DFT results

CaCoTeO6 [C2, monoclinic]
functional: r2SCAN+U and HSE06
static dielectric constant ε_0: 10.5